Simulation summary

[HSE] alpha-alumina (R-3c), cobalt incorporated on the aluminum sublattice, uncharged: separation between the cobalt atom and each of its 3 nearest oxygen atoms = 1.91 Å, Co–O bond-stretching force constant (3 nearest O neighbours) = 7.7 eV/Å², d(Co–O) for the 4th–6th nearest O atoms = 1.92 Å, radial spring constant between cobalt and the 4th to 6th closest oxygen atoms = 7.0 eV/Å²